Computed values

* Lu,Ta co-doped antipolar orthorhombic Pbca ZrO2 with 3.12% Lu and 3.12% Ta on the cation sites, stress-free, Zr30LuTaO64 SQS supercell, one configuration: LDA (remark: not checked against measurements) relative energy with respect to the ferroelectric Pca2_1 phase -13.9 meV per formula unit
* tetragonal (P42/nmc) Hf0.5Zr0.5O2:Dy with Dy at a cation-site fraction of 12.5% and compensating V_O at an O-site fraction of 3.12%, stress-free, Hf14Zr14Dy4O62 SQS supercell, one configuration: r2SCAN+rVV10 (remark: this method missed its lab check; the tetragonal cell is distorted, and is tetragonal only on average; nearer to cubic than to tetragonal) relative energy with respect to the ferroelectric Pca2_1 phase -24.8 meV per formula unit